DFT results

With LDA, we obtain for Ag3AsSe4(100) in No. 31 (4.0 Å thick) an EA of 4.97 eV.

With LDA, we obtain for the (11-20) surface of ZnBi2O6 in P-31m (8.2 Å film) an EA of 7.30 eV.

With N12-SX, we obtain for a two-dimensional (2D) nanosheet of HfZr2S6 in No. 148 (2-layer) an EA of 4.92 eV.

With PBEsol+U, we obtain for MgTiO3(001) in No. 2 (10.1 Å thick) an EA of 3.04 eV.

With r2SCAN+D3(BJ), we obtain for a two-dimensional (2D) nanosheet of Li2PtBr6 in No. 162 (2-layer) an EA of 5.22 eV.

With HSE12s, we obtain for a (001) thin film of ordered Mg0.2Cd0.8O (thickness ~9 Å, Ca replacing the outermost Cd atoms) an EA of 1.73 eV.

With r2SCAN+D3(BJ)-ATM, we obtain for a two-dimensional (2D) nanosheet of AlPSiS in No. 156 (2-layer) (remark: doubtful) an EA of 5.24 eV.

With GGA-PBEsol, we obtain for YInSe3(100) in No. 11 (20.9 Å thick) an EA of 3.96 eV.